When the zinc sulfide ZnS (#216) (tensile loading in the [110] direction, uniaxial stress state) is calculated with DFT-r2SCAN, the smallest zinc–sulfur separation at maximum stress between atoms that were neighbours at zero strain is 2.3 Å and the d_max(Zn–S) at peak stress over pairs that are neighbors at zero strain is 2.60 Å.